At the r²SCAN level, PdZnP (space group Pnma, orthorhombic) shows a D_calc of 5.96 g/cm^3, a cohesive energy E_c of 3.21 eV atom⁻¹ and a total DOS at the Fermi energy of 0.258 per eV per atom.